Computed values

Within r2SCAN, orthorhombic PbSi₇C₂Ge₆ [No. 44] (+1.6% uniaxial strain along [001], other dimensions held) is found to have an avg. NN distance rNN of 2.206 angstrom, a shortest Si–neighbor distance in the first coordination shell of 1.983 angstrom and a longest center-to-vertex distance in the Si coordination polyhedron of 2.325 angstrom.
Zr4In2CO [P-3m1] was studied in PBEsol, where its average volume per atom equals 17.4 Å^3/atom.
Within r2SCAN+D3(BJ), tetragonal beryllia [No. 136] (+4.5% uniaxial strain along [100]) (remark: without LO-TO splitting) is found to have a highest optical phonon frequency at Γ of 992 cm⁻¹. In the lab, unstrained BeO (bromellite, P63mc) shows a highest zone-centre phonon of 1097 cm⁻¹ (Raman).
monoclinic InAgMg₂S₄ [No. 8] was studied in PBEsol (remark: without LO-TO splitting), where its highest optical phonon frequency at Γ equals 380 cm⁻¹.
Within HSE06, cubic SnCoNb [No. 216] is found to have a calculated minimum direct band gap of 1.689 eV.
Within r2SCAN, monoclinic calcium dioxide [No. 15] is found to have an average volume per atom of 12.4 Å^3/atom.
tetragonal Zn₅CuIr₂ [No. 139] was studied in HSE06 (remark: doubtful: the average over energy may be far from the value at the Fermi level itself, and can even change the other way), where its density of states N(E) averaged over approximately EF ± 0.2 eV equals 0.308 states/eV per atom.
Within r2SCAN, tetragonal Cu₂BeSiS₄ [No. 121] (+3% biaxial strain in the (100) plane) (remark: without LO-TO splitting) is found to have a highest optical phonon frequency at Γ of 561 cm⁻¹.
MgAgInSi [Cm] was studied in OFR2, where its average volume per atom equals 20.3 Å^3/atom.
Within PBEsol, orthorhombic Sn₂SiGe₃ [No. 44] is found to have an enthalpy of formation of 0.09 eV atom⁻¹.
In2Al3P5 [I-4m2] (at 1 GPa) was studied in GFN1-xTB (tight binding), where its average volume per atom equals 23.1 Å^3/atom.
α-silver gallate [No. 166] was studied in HSE06, where its median of the optical transition energies equals 6.876 eV.